r2SCAN gives a Zn atom (bonded to 4 O; 3.46 Å from the defect) at an O vacancy holding one H (charge +1; as H on metal; the missing O was bonded to 2 In and 1 Zn; nearest metals In at 1.9 Å, In at 2.0 Å, In at 3.2 Å, Zn at 3.4 Å and In at 3.4 Å) in InGaZnO₄ in a low-density amorphous state at 5.53 g/cm³ (remark: such values missed their lab check; a learned potential made the glass; includes a lasting rearrangement of the glass) a ⁶⁷Zn quadrupole coupling constant (C_Q) of -32.1 MHz and an electric-field-gradient (EFG) asymmetry η of 0.87.
r2SCAN gives a Zn atom (bonded to 4 O; 3.88 Å from the defect) at an O vacancy (charge +2; the missing O was bonded to 2 In and 2 Zn; nearest metals Zn at 2.4 Å, In at 2.4 Å, In at 2.4 Å, Zn at 2.9 Å and Zn at 3.4 Å) in a-InGaZnO (In:Ga:Zn = 1:1:4) (remark: such values missed their lab check; a learned potential made the glass; the sign means little, as η is near 1) a ⁶⁷Zn quadrupole coupling constant (C_Q) of -16.9 MHz and an electric-field-gradient (EFG) asymmetry η of 0.98.
r2SCAN with semicore states predicts that a Zn atom (bonded to 4 O at 1.96 to 2.02 Å) in a-InGaZnO (In:Ga:Zn = 5:1:6) (defect-free, melt-quenched sample 2) (remark: such values missed their lab check; a learned potential made the glass; the sign means little, as η is near 1) has a ⁶⁷Zn quadrupole coupling constant (C_Q) of 18.9 MHz.
r2SCAN with semicore states predicts that a Zn atom (bonded to 4 O at 1.86 to 2.08 Å) in In-Zn-O in the amorphous phase (In:Zn at. ratio 1:3) (defect-free, melt-quenched sample 4) (remark: such values missed their lab check; a learned potential made the glass) has a ⁶⁷Zn quadrupole coupling constant (C_Q) of -29.3 MHz.